First-principles data

1. RuCp2 adsorbed on amorphous Al2O3 with 7.2 OH per nm², molecular adsorption, coverage 0.90 nm⁻²: r²SCAN+rVV10 (remark: one small patch, and a learned potential made the glass; the surface is metastable, as it has a lower form) nearest nonbonded approach of adsorbate Ru to surface H 2.84 Å, largest Δr(Ru–C) upon adsorption 0.013 Å
2. RuCpEt(CO)2 adsorbed on amorphous SiO2 with 4.1 Si-CH3 per nm², coverage 0.69 per nm², intact: r²SCAN+rVV10 (remark: one small patch, and a learned potential made the glass) nearest nonbonded approach of adsorbate Ru to surface H 3.02 Å, largest Δr(Ru–C) upon adsorption 0.037 Å